Calculated properties

DFT-PBEsol gives elemental manganese (Im-3m) a density of states N(E) averaged over approximately EF ± 0.2 eV of 2.004 states/eV per atom and a mean magnitude of the group velocity on the Fermi surface of 3.345 10⁵ m/s.
PET-OMat-S (machine-learned potential) gives NaCuBr2 (R-3m) a heat of formation of -0.9 eV atom⁻¹.